First-principles data

Calculations on Cs2Tb6N2Te7 (No. 12) with r²SCAN+rVV10 (remark: 4f levels left out) yield a band-gap shift per unit pressure of -80.1 meV/GPa, a calculated V(dE_g/dV) of 2.84 eV, a calculated dE_g^dir/d ln V of 2.53 eV and an incompressibility K of 35.5 GPa.

Calculations on RbNa5Be8O11 (No. 2) with r²SCAN yield a band-gap shift per unit pressure of 79.4 meV/GPa, a calculated V(dE_g/dV) of -5.26 eV and an incompressibility K of 66.2 GPa.

With r²SCAN+rVV10, we obtain for GaSiTe (No. 166) a band-gap shift per unit pressure of -156 meV/GPa, a calculated V(dE_g/dV) of 4.82 eV and an incompressibility K of 30.8 GPa.

Calculations on CuAuF5 (P-1) with r²SCAN yield a band-gap shift per unit pressure of 14.7 meV/GPa, a calculated V(dE_g/dV) of -0.46 eV, a calculated dE_g^dir/d ln V of 0.28 eV, a d(log moment)/d(log volume) of -0.06 and an incompressibility K of 31.6 GPa.

With r²SCAN+rVV10, we obtain for C8H12CdN6O4S2 (No. 14) a band-gap shift per unit pressure of -56.5 meV/GPa, a calculated V(dE_g/dV) of 1.14 eV, a calculated dE_g^dir/d ln V of 1.14 eV and an incompressibility K of 20.2 GPa.

With r²SCAN+rVV10, we obtain for InGaTe3 (No. 9) a band-gap shift per unit pressure of -28.9 meV/GPa, a calculated V(dE_g/dV) of 0.80 eV, a calculated dE_g^dir/d ln V of -1.23 eV and an incompressibility K of 27.5 GPa.

Calculations on KSrB5O9 (No. 14) with r²SCAN yield a band-gap shift per unit pressure of 142 meV/GPa, a calculated V(dE_g/dV) of -6.36 eV, a calculated dE_g^dir/d ln V of -6.68 eV and an incompressibility K of 44.8 GPa.

Calculations on C10H11BrClNO3 (No. 4) with r²SCAN+rVV10 yield a band-gap shift per unit pressure of -52.9 meV/GPa, a calculated V(dE_g/dV) of 0.76 eV, a calculated dE_g^dir/d ln V of 0.78 eV and an incompressibility K of 14.4 GPa.

Calculations on Ba2HfTiS6 (No. 166) with r²SCAN yield a band-gap shift per unit pressure of -38.2 meV/GPa, a calculated V(dE_g/dV) of 2.33 eV, a calculated dE_g^dir/d ln V of 2.33 eV and an incompressibility K of 61.1 GPa.

With r²SCAN, we obtain for CsHS2O6F2 (No. 15) a band-gap shift per unit pressure of 146 meV/GPa, a calculated V(dE_g/dV) of -1.77 eV, a calculated dE_g^dir/d ln V of -1.75 eV and an incompressibility K of 12.1 GPa.

Calculations on PbCdF6 (No. 148) with r²SCAN yield a band-gap shift per unit pressure of 25.5 meV/GPa, a calculated V(dE_g/dV) of -0.41 eV, a calculated dE_g^dir/d ln V of -0.41 eV and an incompressibility K of 16.0 GPa.

With r²SCAN, we obtain for BaSn2F6 (No. 15) a band-gap shift per unit pressure of -64.9 meV/GPa, a calculated V(dE_g/dV) of 1.54 eV, a calculated dE_g^dir/d ln V of 0.26 eV and an incompressibility K of 23.8 GPa.

Calculations on Co4SnS8 (F-43m) with r²SCAN yield a band-gap shift per unit pressure of 1.4 meV/GPa, a calculated V(dE_g/dV) of -0.12 eV, a calculated dE_g^dir/d ln V of -1.18 eV and an incompressibility K of 82.0 GPa.

With r²SCAN+rVV10, we obtain for hexahydroborite (Ca[B(OH)4]2·2H2O) a band-gap shift per unit pressure of 105 meV/GPa, a calculated V(dE_g/dV) of -3.99 eV, a calculated dE_g^dir/d ln V of -3.99 eV and an incompressibility K of 38.0 GPa.

With r²SCAN, we obtain for K2Pt(NO2)4Cl2 (No. 14) a band-gap shift per unit pressure of -59.3 meV/GPa, a calculated V(dE_g/dV) of 0.88 eV, a calculated dE_g^dir/d ln V of 0.88 eV and an incompressibility K of 14.8 GPa.

Calculations on SrEr2Se4 (No. 62) with r²SCAN+rVV10 (remark: 4f levels left out) yield a band-gap shift per unit pressure of -54.8 meV/GPa, a calculated V(dE_g/dV) of 3.27 eV, a calculated dE_g^dir/d ln V of 3.27 eV and an incompressibility K of 59.6 GPa.